First-principles data

Crystal & Space group & measured & Method & non-SOC r2SCAN band gap [eV] \\
\hline
ZnBaTe2O7 & No. 40 & - & r2SCAN meta-GGA & 2.44 \\
Al2Ca3N4 & No. 19 & - & r2SCAN meta-GGA & 2.75 \\
C3H11AlOSi & No. 15 & - & r2SCAN meta-GGA & 5.83 \\
Zr3PbO4F6 & No. 225 & - & r2SCAN meta-GGA & 3.30 \\
NaPdPSe4 & I4/mcm & - & r2SCAN meta-GGA & 0.98 \\
Mg2VN3 & C2/c & - & r2SCAN meta-GGA & 0.72 \\
Ca2Rb3Br6F & No. 139 & - & r2SCAN meta-GGA & 4.93 \\
AgCaP & No. 216 & - & r2SCAN meta-GGA & 0.96 \\
GeB4O7 & No. 31 & - & r2SCAN meta-GGA & 4.74 \\
cubic perovskite SrLiH3 & - & - & r2SCAN meta-GGA & 2.42 \\
elpasolite Rb2KGaF6 & Fm-3m & - & r2SCAN meta-GGA & 7.11 \\
SrHfO3 & R-3c & SrHfO3 (cubic perovskite, Pm-3m): band gap = 6.1 eV & r2SCAN meta-GGA & 4.72 \\
KMgCl2F & P4/mmm & - & r2SCAN meta-GGA & 6.15 \\
NaLa(NH2)4 & Cc & - & r2SCAN meta-GGA & 3.25 \\
Ca2GeBr6 & No. 162 & - & r2SCAN meta-GGA & 3.71 \\
CsHgBr & Fmmm & - & r2SCAN meta-GGA & 1.08 \\
ZnBaS2 & No. 62 & - & r2SCAN meta-GGA & 2.62 \\
PbSrK2F8 & No. 10 & - & r2SCAN meta-GGA & 2.45 \\
NaB6C6N12H30I & No. 148 & - & r2SCAN meta-GGA & 4.49 \\
CdCs3Br5 & No. 140 & - & r2SCAN meta-GGA & 3.71 \\
Tl5ICl4 & C2/m & - & r2SCAN meta-GGA & 2.51 \\
C14H10N2O & No. 4 & - & r2SCAN meta-GGA & 2.31 \\
scheelite-type VLuO4 & No. 88 & VLuO4 (I41/amd): band gap = 3.8 eV (single crystal) & r2SCAN meta-GGA & 2.94 \\
Zr2IBr5 & Amm2 & - & r2SCAN meta-GGA & 0.29 \\